Crystal, Case, Functional, Remark, Result
dissociation of adsorbed CH₂NH₂ to adsorbed CH₂NH and H on Sc/Si-terminated ScSi(010) (unit cell with c < a < b), -, harmonic transition-state theory on r²SCAN+rVV10//rev-vdW-DF2, the same calculation in rev-vdW-DF2 missed its lab check on barriers, "200 °C forward rate constant, log10(k/s⁻¹) 2.8; 300 °C forward rate constant, log10(k/s⁻¹) 4.6; 400 °C forward rate constant, log10(k/s⁻¹) 5.8; log10 of the reverse rate constant in s⁻¹ at 300 °C, per site at unit coverages 2.8"
an O vacancy near the interface of HfO2 on Si(001), "5.2 Å into the amorphous HfO2 from interface 2, the lower (001) face of Si against HfO2, at a site bonded to 3 Hf, Fermi level at the VBM of Si, against O2 molecules", HSE, one site in one model; the defect moves or rebonds away from this site; a nearby site is lower; a lower structure may be missing; not checked against measurements, defect formation energy in charge state +2 3.08 eV